Simulation summary

B3LYP-D4/C-PCM with 12 explicit outer waters predicts that the monocation [IrCl(OH)(H2O)4]⁺ in water solution (octahedral, singlet) has a mean Ir–Cl bond distance of 2.361 Å, a mean Ir–OH bond distance of 2.041 Å, an average iridium–water bond length of 2.087 Å, a number of hydrogen bonds accepted from the solute by outer-shell water molecules of 9 and a number of hydrogen bonds donated to the solute by outer-shell water molecules of 5.